## infinite-layer SrCuO$_2$ in P4/mmm, substitutional vanadium on the Sr site, 1 in 8
hybrid DFT (HSE06) results
remark: doubtful
energy of substitution: -0.27 eV

## tetragonal strontium hafnium oxide in I4/mcm, $\mathrm{Mn_{Hf}}$ center, 1 in 6
hybrid DFT (HSE06) results
energy of substitution: 6.05 eV

## Ba-Ga compound Ba$_3$Ga$_5$ in P6$_3$/mmc, $\mathrm{La_{Ba}}$ center (18-fold site), 1 in 12
DFT (LDA) results
remark: doubtful: it includes the strain energy of another functional's geometry
energy of substitution: 0.69 eV

## CuZn$_2$AlTe$_4$ (copper zinc aluminum telluride) in I$\bar{4}$2m, $\mathrm{Pb_{Al}}$ center, 1 in 5
DFT (LDA) results
remark: doubtful: it includes the strain energy of another functional's geometry
energy of substitution: 1.60 eV

## In$_3$Ga$_5$Te$_4$Se$_4$ in Pm, $\mathrm{P_{Se}}$ center (site 4 of 4), 1 in 8
HSE06+D3(BJ) results
remark: doubtful: it includes the strain energy of another functional's geometry
energy of substitution: 1.69 eV

## CuCd$_6$InO$_8$ (copper cadmium indium oxide) in P$\bar{4}$2m, $\mathrm{Na_{Cd}}$ center (site 3 of 3), 1 in 12
PET-OMat-S (machine-learned potential) results
energy of substitution: -0.66 eV

## Zr-Cu compound ZrCu$_5$ in P6/mmm, $\mathrm{Ta_{Zr}}$ center, 1 in 6
DFT (r2SCAN) results
energy of substitution: 1.86 eV

## TaSe$_2$ (tantalum(IV) selenide) in P$\bar{6}$m2, $\mathrm{Cd_{Ta}}$ center (site 3 of 3), 1 in 12
r2SCAN+D3(BJ) results
energy of substitution: 3.03 eV

## TiMoC (titanium molybdenum carbide) in R3m, $\mathrm{Nb_{Mo}}$ center (site 2 of 2), 1 in 8
DFT (LDA) results
remark: doubtful: it includes the strain energy of another functional's geometry
energy of substitution: -0.18 eV

## Ni$_2$InO$_4$ (nickel indium oxide) in I4$_1$/amd, $\mathrm{Cu_{Ni}}$ center, 1 in 8
DFT (PBEsol) results
remark: doubtful
energy of substitution: 0.61 eV

## Ga5PSb4 in I-4, Sn substituting for Ga (next to 4 Sb), 1 in 20
r2SCAN+D3(BJ) results
remark: doubtful
energy of substitution: 1.12 eV

## Cu$_2$ZnI$_4$ (copper zinc iodide) in I$\bar{4}$2m, $\mathrm{Ca_{Cu}}$ center, 1 in 10
N12 results
remark: doubtful
energy of substitution: -0.88 eV